Formula  Symmetry  Case  experiment  Theory  Remark  Result
trigonal In2GaAsSb2  P3m1, #156  (0001) plane strained biaxially by +1.5%  -  r2SCAN meta-GGA  -  lattice parameter a 4.499 angstrom; unit-cell edge length c 21.59 angstrom; density 5.423 g/cm3; mean nearest-neighbor separation 2.689 angstrom; shortest In nearest-neighbour distance 2.641 angstrom; longest In–neighbour distance in the first coordination sphere 2.849 angstrom
trigonal MgCa2F6  P-31m, #162  +3% uniaxial deformation along [0001], cell otherwise fixed  -  DFT (PBEsol)  -  ε(0) 7
triclinic YPSe4  P-1, #2  under 1 GPa  -  HSE06+D3  -  V/N 26 Å3/atom
tetragonal AgCu2SbSe4  I-42m, #121  keeping the AgCu2PSe4 lattice  -  r2SCAN meta-GGA  -  calculated band gap E_g 0.0 eV
tetragonal NbAgIn2  P4/mmm, #123  -  -  MACE-MPA-0 (machine-learned potential)  without LO-TO splitting  highest-frequency Γ mode without LO–TO splitting 178 cm-1
RbLiAg2Te2  P-3m1  -  -  B1WC  -  V/N 27 Å3/atom
monoclinic CsLiMgS2  C2/m, #12  -  -  r2SCAN meta-GGA  -  lowest ω_opt(Γ) (< 0 if imaginary) 43.29 cm-1
monoclinic Ba2MgIn3  Cm, #8  under 1.5 GPa  -  r2SCAN meta-GGA  -  longest Ba–neighbour distance in the first coordination sphere 4.383 angstrom; ΔV/V_0 -4.296 %
tetragonal BSb  P4_2/mnm, #136  -  -  r2SCANh  -  calculated minimum direct band gap 1.363 eV
rhombohedral Cd4SnSSe4  R3m, #160  -  -  PET-MAD-S 1.6 (machine-learned potential)  -  V/N 23 Å3/atom
trigonal Ca3Cu2Zn2P4  P-3m1, #164  -3% uniaxial strain parallel to [0001]  -  DFT (PBEsol)  -  strain energy per atom 4.725 meV/atom; axial stress under uniaxial loading (tensile positive) -2.834 GPa
orthorhombic Ta2GeSi3  Amm2, #38  -  -  DFT-LDA  -  density of electronic states g(E) within roughly 0.2 eV on either side of the Fermi level 0.286 states/eV per atom
monoclinic TaNbAsP  Pc, #7  -  -  r2SCAN meta-GGA  -  V/N 17 Å3/atom
monoclinic GaScAl2N4  Cm, #8  -  -  HSE06 hybrid DFT  -  density 5.012 g/cm3; mean nearest-neighbor separation 2.043 angstrom; lattice parameter a 9.817 angstrom; unit-cell edge length b 2.979 angstrom; unit-cell edge length c 5.171 angstrom; β (conventional cell) 100.1 deg
cubic Sr2AlVO6  Fm-3m, #225  -  -  N12  -  bulk modulus K 187 GPa
Ti4IrPt3Ge4  P-43m  -  -  HSE06 hybrid DFT  doubtful: it includes the strain energy of another functional's geometry  formation energy -1.0 eV atom⁻¹
trigonal CaMg5P4  P-3m1, #164  (0001) plane strained biaxially by +1.6%  -  r2SCAN meta-GGA  -  ε(0) 18
hexagonal MgNiP  P-6m2, #187  -  -  DFT (PBEsol)  without LO-TO splitting  highest-frequency Γ mode without LO–TO splitting 412 cm-1
monoclinic SrBi2O4  C2/m, #12  (100) plane strained biaxially by +1.5%  -  PET-OMAD-S+D3(BJ) (machine-learned potential)  without LO-TO splitting  highest-frequency Γ mode without LO–TO splitting 653 cm-1
cubic MgPd2  Fd-3m, #227  -  -  DFT (PBEsol)  -  bulk modulus K 132 GPa
rhombohedral Mo2CrMn3  R-3m, #166  (0001) plane strained biaxially by +1%  -  HSE06 hybrid DFT  without LO-TO splitting  highest-frequency Γ mode without LO–TO splitting 329 cm-1
tetragonal CaAgO2  P4/mmm, #123  -  -  r2SCAN meta-GGA  -  V/N 13 Å3/atom
monoclinic Sr2LuAsO6  C2/m, #12  -  -  r2SCAN+D3(BJ)-ATM  -  calculated band gap E_g 4.5 eV
rhombohedral TlNO3  R3m, #160  -  TlNO3 (Pnma): bulk modulus = 23.5 GPa  r2SCAN meta-GGA  doubtful: it relaxed to a cell whose proportions differ from the given one's by over 8%  bulk modulus K 20 GPa